Simulation summary

trigonal SnZr2SrBa2O9 (space group P-3m1, no. 164) by r2SCAN → mean electron mass 0.80 electron masses
C10H24Cu2N4O8 (space group P-1), at 4 GPa by HSE06+D3(BJ) (remark: not the ground state; doubtful) → mean electron mass 6.22 electron masses